Calculated properties

[AK13] K2SCl6 (Fm-3m): electron effective mass m* = 0.89 m₀